Calculated properties

Cs2Ge2O3 [#166]
functional: r2SCAN+rVV10
theoretical density: 4.74 g/cc
formation energy with respect to competing phases: 117 meV/atom
cohesive energy: 4.16 eV atom⁻¹

CrMn3S4 [#15]
functional: DFT (r2SCAN)
theoretical density: 4.26 g/cc
formation energy with respect to competing phases: 58 meV/atom
cohesive energy: 4.14 eV atom⁻¹
DOS at EF: 0.04 per eV per atom

CoW5C6 [#189], spin-paired calculation
functional: DFT (r2SCAN)
theoretical density: 14.38 g/cc
cohesive energy: 7.42 eV atom⁻¹
DOS at EF: 0.482 per eV per atom

Be2Ni2Hf [#139]
functional: DFT (r2SCAN)
theoretical density: 9.08 g/cc
cohesive energy: 5.04 eV atom⁻¹
DOS at EF: 0.432 per eV per atom

LuLiO2 [#141]
functional: DFT (r2SCAN)
theoretical density: 7.50 g/cc
formation energy with respect to competing phases: 7 meV/atom
cohesive energy: 6.07 eV atom⁻¹

GaPdRhUGe [#129]
functional: DFT (r2SCAN)
theoretical density: 10.82 g/cc
formation energy with respect to competing phases: 47 meV/atom
cohesive energy: 5.00 eV atom⁻¹
DOS at EF: 0.69 per eV per atom

Al2EuCeO6 [#123]
functional: DFT-PBE
theoretical density: 6.85 g/cc
formation energy with respect to competing phases: 23 meV/atom
cohesive energy: 6.30 eV atom⁻¹
DOS at EF: 1.34 per eV per atom

Cs3Cl4 [#139]
functional: DFT-PBE
theoretical density: 2.58 g/cc
formation energy with respect to competing phases: 23 meV/atom
cohesive energy: 2.85 eV atom⁻¹

TlGeI3 [#161]
functional: DFT (r2SCAN)
theoretical density: 5.09 g/cc
formation energy with respect to competing phases: 26 meV/atom
cohesive energy: 2.41 eV atom⁻¹

ZrICl2 [#38]
functional: r2SCAN+rVV10
theoretical density: 3.80 g/cc
formation energy with respect to competing phases: 16 meV/atom
cohesive energy: 4.28 eV atom⁻¹

Cr2ZnS4 [#74]
functional: DFT (r2SCAN)
theoretical density: 3.94 g/cc
formation energy with respect to competing phases: 64 meV/atom
cohesive energy: 3.90 eV atom⁻¹
DOS at EF: 0.13 per eV per atom
measured: Cr2ZnS4 (kalininite, Fd-3m): density = 4.04 g/cm³

K2Te5 [#12]
functional: r2SCAN+rVV10
theoretical density: 4.64 g/cc
formation energy with respect to competing phases: -8 meV/atom
cohesive energy: 2.67 eV atom⁻¹

BiLaSb4 [#11]
functional: DFT (r2SCAN)
theoretical density: 7.09 g/cc
formation energy with respect to competing phases: 27 meV/atom
cohesive energy: 3.23 eV atom⁻¹
DOS at EF: 0.26 per eV per atom

Mn4CsAsTe3 [#63]
functional: r2SCAN+rVV10
theoretical density: 4.54 g/cc
cohesive energy: 3.48 eV atom⁻¹

PtBiSe [#164]
functional: r2SCAN+rVV10
theoretical density: 10.38 g/cc
formation energy with respect to competing phases: 180 meV/atom
cohesive energy: 4.00 eV atom⁻¹
DOS at EF: 0.47 per eV per atom

CrB-type YGe
functional: DFT (r2SCAN)
theoretical density: 5.90 g/cc
formation energy with respect to competing phases: -37 meV/atom
cohesive energy: 4.98 eV atom⁻¹
DOS at EF: 0.44 per eV per atom

EuTlSe2 [#166]
functional: r2SCAN+rVV10
theoretical density: 7.26 g/cc
formation energy with respect to competing phases: 22 meV/atom
cohesive energy: 3.90 eV atom⁻¹
DOS at EF: 0.74 per eV per atom

N3S4Cl [#11]
functional: r2SCAN+D4
theoretical density: 1.97 g/cc

K3OI [#194]
functional: DFT-PBE
theoretical density: 2.46 g/cc
cohesive energy: 2.63 eV atom⁻¹

Ga2MgGd2 [#127]
functional: DFT (r2SCAN)
theoretical density: 6.63 g/cc
formation energy with respect to competing phases: 25 meV/atom
cohesive energy: 3.66 eV atom⁻¹
DOS at EF: 0.52 per eV per atom

Pt2CoFe [#139]
functional: r2SCAN+rVV10
theoretical density: 15.52 g/cc
formation energy with respect to competing phases: -27 meV/atom
cohesive energy: 5.83 eV atom⁻¹
DOS at EF: 0.43 per eV per atom

CoB9N9 [#160]
functional: DFT (r2SCAN)
theoretical density: 3.93 g/cc
formation energy with respect to competing phases: 205 meV/atom
cohesive energy: 6.55 eV atom⁻¹
DOS at EF: 0.09 per eV per atom

NaCs2Cl [#141]
functional: r2SCAN+rVV10
theoretical density: 2.30 g/cc
cohesive energy: 1.99 eV atom⁻¹

Ti8O11 [#1]
functional: r2SCAN+U
theoretical density: 4.47 g/cc

La4Ge3 [#220]
functional: DFT (r2SCAN)
theoretical density: 6.20 g/cc
cohesive energy: 4.88 eV atom⁻¹
DOS at EF: 0.026 per eV per atom

Li2NiSi3 [R-3m]
functional: DFT (r2SCAN)
theoretical density: 3.23 g/cc
cohesive energy: 3.88 eV atom⁻¹
DOS at EF: 0.30 per eV per atom

MgNiGe [F-43m]
functional: DFT (r2SCAN)
theoretical density: 5.41 g/cc
formation energy with respect to competing phases: 142 meV/atom
cohesive energy: 3.64 eV atom⁻¹
DOS at EF: 0.50 per eV per atom

Mn3Co2O8 [#12]
functional: r2SCAN+U
theoretical density: 5.00 g/cc
measured: Mn3Co2O8 (orthorhombic, Pmn21): density = 5.13 g/cm³

Ga2Ca [#194]
functional: DFT (r2SCAN)
theoretical density: 4.73 g/cc
formation energy with respect to competing phases: -36 meV/atom
cohesive energy: 3.19 eV atom⁻¹
DOS at EF: 0.09 per eV per atom

As2O3 [#43]
functional: r2SCAN+rVV10
theoretical density: 4.11 g/cc
formation energy with respect to competing phases: 35 meV/atom
cohesive energy: 4.20 eV atom⁻¹
measured: As2O3 (amorphous): density = 3.7026 g/cm³; As2O3 (phase not stated): cohesive energy = 4.16 eV per atom (heats of formation)

AgAsTeO6 [#146]
functional: DFT (r2SCAN)
theoretical density: 5.44 g/cc
formation energy with respect to competing phases: 29 meV/atom
cohesive energy: 3.74 eV atom⁻¹

V3B2O8 [R3m]
functional: DFT-PBE
theoretical density: 4.59 g/cc
formation energy with respect to competing phases: 107 meV/atom
cohesive energy: 6.36 eV atom⁻¹
DOS at EF: 0.31 per eV per atom